Computed values

Task: estimate the DFT-LDA result for VWAsP (Pmn21).
Answer: DOS within ~0.2 eV of EF 0.587 states/eV per atom

Task: estimate the GGA-PBEsol result for a (11-20)-oriented surface of trigonal Co2MoRh (P3m1, trigonal) (4.0 Å film).
Answer: DOS within ~0.2 eV of EF 1.257 states/eV per atom, spin polarization around the Fermi energy -33.26 % and highest spin moment of any atom 1.930 Bohr magnetons

Task: estimate the HSE result for a (11-20)-oriented surface of C40 Si2Ta (P6422, hexagonal) (5.6 Å film).
Answer: DOS within ~0.2 eV of EF 0.354 states/eV per atom

Task: estimate the HSE result for tetragonal MnRh2Ti (P4/mmm, tetragonal).
Answer: DOS within ~0.2 eV of EF 0.136 states/eV per atom, spin polarization around the Fermi energy 28.86 % and highest spin moment of any atom 4.263 Bohr magnetons

Q: What does r²SCAN give for a (100)-oriented surface of orthorhombic Pt3Si (13.8 Å film)?
A: The DOS within ~0.2 eV of EF is 0.394 states/eV per atom.

Task: estimate the HSE result for a (001)-oriented surface of orthorhombic AgHfSc (Pnma, orthorhombic) (12.1 Å film).
Answer: DOS within ~0.2 eV of EF 0.946 states/eV per atom

Task: estimate the r²SCAN result for a (111)-oriented surface of cubic SnZr3 (Pm-3m, cubic) (12.7 Å film).
Answer: DOS within ~0.2 eV of EF 1.087 states/eV per atom

Q: What does GGA-PBEsol give for a (0001) surface slab of Ag3MgZn3 (about 9 Å thick (on the ordered crystal's own axes), with Cu for the outermost Ag) (remark: doubtful)?
A: The DOS within ~0.2 eV of EF is 0.478 states/eV per atom.

Task: estimate the HSE12s+SOC result for a (110)-oriented surface of cubic NbW3 (Fm-3m, cubic) (9.0 Å film).
Answer: DOS within ~0.2 eV of EF 0.506 states/eV per atom

Task: estimate the MS-PBEl result for orthorhombic InSn4Sr (Immm, orthorhombic).
Answer: DOS within ~0.2 eV of EF 0.417 states/eV per atom

Task: estimate the BEEF-vdW result for a (001)-oriented surface of monoclinic Cu4La3Pt2 (C2/m, monoclinic) (8.0 Å film).
Answer: DOS within ~0.2 eV of EF 0.731 states/eV per atom

Task: estimate the HSEsol result for the (10-10) surface of EuHgPb (P63mc) (8.6 Å film).
Answer: DOS within ~0.2 eV of EF 0.430 states/eV per atom, spin polarization around the Fermi energy 40.49 % and highest spin moment of any atom 7.026 Bohr magnetons